First-principles data

| Compound | Space group | Case | Functional | Remark | Result |
|---|---|---|---|---|---|
| In2S2Te | No. 109 | - | PET-MAD-S 1.6 (machine-learned potential) | - | elastic constant C44 13.14 GPa; maximum zone-centre vibrational frequency of the computational cell 337.5 cm-1; Poisson's ratio νH in the Hill approximation 0.236; longitudinal sound velocity vl (polycrystalline) 2.825 km s⁻¹; transverse elastic wave velocity in the polycrystal 1.661 km s⁻¹; Debye temperature derived from elastic moduli 173.1 K |
| Mo3Si4Ge2 | C2 | - | DFT (PBEsol) | - | heat of formation -0.43 eV atom⁻¹ |
| intermetallic ScMgPt2Al | No. 119 | - | SevenNet-0 (machine-learned potential) | without LO-TO splitting | highest phonon wavenumber at q = 0 (without LO–TO splitting) 375 cm-1 |
| intermetallic NbNi2 | No. 71 | - | DFT (PBEsol) | - | incompressibility 218 GPa |
| Ca2Al3Ge | P-6m2 | - | optB86b-vdW | doubtful: it includes the strain energy of another functional's geometry | heat of formation -0.36 eV atom⁻¹ |
| Li5HBr3F | No. 8 | - | hybrid DFT (HSE06) | without LO-TO splitting | highest phonon wavenumber at q = 0 (without LO–TO splitting) 1007 cm-1 |
| Zn6S5Se | No. 156 | - | DFT (PBEsol) | - | lowest Γ-point phonon frequency excluding acoustic modes (imaginary reported as negative) 38.50 cm-1; average κL at 300 K 18.62 W m-1 K-1; κL perpendicular to c at 300 K 20.58 W m-1 K-1; average κL at 300 K (isotopically pure) 19.78 W m-1 K-1 |
| NaMg2AlS4 (sodium magnesium aluminum sulfide) | No. 121 | - | DFT (r2SCAN) | doubtful | hole eff. mass (directional harmonic avg.) 1.897 m₀ |
| MgLa2HfO6 (magnesium lanthanum hafnium oxide) | No. 146 | - | MACE-MPA-0 (machine-learned potential) | - | shear modulus (VRH average) 63.99 GPa; modulus of elasticity (Hill average) 159.3 GPa; elastic constant C11 245.7 GPa; elastic constant C12 111.0 GPa; elastic constant C13 52.24 GPa; elastic constant C33 112.7 GPa |
| Ga2SSe2 | No. 109 | - | hybrid DFT (HSE06) | - | calculated electronic band gap 2.82 eV |
| ZrVN2 (zirconium vanadium nitride) | No. 174 | - | DFT (PBEsol) | - | DOS near EF (about ±0.4 eV) 0.466 states/eV per atom; shear modulus (VRH average) 125.1 GPa; modulus of elasticity (Hill average) 322.6 GPa; elastic constant C11 418.6 GPa; elastic constant C12 203.7 GPa; elastic constant C13 134.5 GPa |
| RbMgCsF4 (rubidium magnesium cesium fluoride) | No. 107 | - | SevenNet-l3i5 (machine-learned potential) | - | elastic constant C44 12.65 GPa; Poisson's ratio νH in the Hill approximation 0.258; longitudinal sound velocity vl (polycrystalline) 3.582 km s⁻¹; transverse elastic wave velocity in the polycrystal 2.045 km s⁻¹; Debye temperature derived from elastic moduli 256.2 K |
| Te4SbAs3I4 | Cm | - | HSE06+D3(BJ) | - | volume per atom 31.5 A^3/atom |
| wurtzite InAs | - | +2% [11-20] uniaxial strain | r2SCAN+D3(BJ)-ATM+SOC | - | strain energy Es 2.659 meV per atom; σ_uniaxial (tensile > 0) 1.496 GPa |
| BeSnGe2P4 | No. 82 | - | MACE-MPA-0 (machine-learned potential) | - | incompressibility 52 GPa |
| Cs3KAu2AsP | No. 6 | - | DFT (PBEsol) | doubtful | one-third of the trace of the high-frequency dielectric tensor 7.479; long-wavelength index of refraction (isotropic average) 2.735 |